Calculated properties

Formula	Theory	Remark	Result
transgranular (lattice) diffusion of O in fcc Cu	RPBE	the same calculation in r2SCAN missed its lab check	migration barrier of the interstitial O 0.47 eV
O diffusion along the bcc Mo Σ3[1-10](112) STGB	PBEsol	the same calculation in r2SCAN missed its lab check	interstitial O E<sub>m</sub> ∥ [1-10] 0.98 eV; interstitial O E<sub>m</sub> ∥ [11-1] 1.27 eV